* ilmenite CdSnO3: r2SCAN+rVV10 ΔEf -1.71 eV per atom
* WTaRuNi (space group Pmmm): SCAN ΔEf -0.11 eV per atom
* V6CN5 (space group Amm2): HSE06 ΔEf -0.99 eV per atom
* SrSnSe2 (space group R-3m): WC (remark: doubtful: it includes the strain energy of another functional's geometry) ΔEf -1.21 eV per atom
* rhombohedral YCuZn4 (space group R3m, #160): LAK (remark: doubtful: it includes the strain energy of another functional's geometry) ΔEf -0.14 eV per atom
* trigonal Pb3Hf2TiO9 (space group P3m1, #156): LDA (remark: doubtful: it includes the strain energy of another functional's geometry) ΔEf -2.85 eV per atom
* cubic Cu2C (space group Fm-3m, #225): RPA@r2SCAN ΔEf 0.92 eV per atom
* rhombohedral In3AlP4 (space group R3m, #160): PBEsol ΔEf -0.28 eV per atom
* Ir2InAl (space group P4/mmm): r²SCAN ΔEf -0.58 eV per atom
* BaSrNb4O12 (space group P2/m): r²SCAN ΔEf -3.11 eV per atom
* NiFeS2 (space group P-4m2): rVV10 ΔEf -0.48 eV per atom
* W2Ru3PtNi2 (space group Fmmm): PET-OMat-S (machine-learned potential) ΔEf -0.06 eV per atom